With HSE06 hybrid DFT, we obtain for a neutral native In interstitial in La3RhPt2In3 (space group #157) (27-atom host supercell, chemical potentials taken from the elemental phases) (remark: doubtful: it includes the strain energy of another functional's geometry) an energy of formation of 2.18 eV.

With SCAN, we obtain for a neutral missing Ta atom (next to 3 C and 3 N) in Ta2CN (space group #164) (32-atom host supercell, chemical potentials taken from the elemental phases) (remark: doubtful: it includes the strain energy of another functional's geometry) an energy of formation of 2.95 eV.